First-principles data

Within hybrid DFT (HSE06), Ta$_2$AgCuAl$_2$ (No. 6) (remark: doubtful: the average over energy may be far from the value at the Fermi level itself, and can even change the other way) is found to have a DOS near E$_F$ (about ±0.4 eV) of 0.408 states/eV per atom.